First-principles data

According to r²SCAN+U, RbSrNpBr6 (P-31c) has a nearest neighbours (Np–Br) of 2.92 Å, a nearest neighbours (Sr–Br) of 3.05 Å and a nearest neighbours (Rb–Br) of 3.46 Å.
At the r²SCAN level, SrPtAuGa$_{2}$ (P4/nmm, tetragonal) shows a nearest neighbours (Pt–Ga) of 2.48 Å, a nearest neighbours (Au–Ga) of 2.63 Å and a nearest neighbours (Sr–Ga) of 3.38 Å.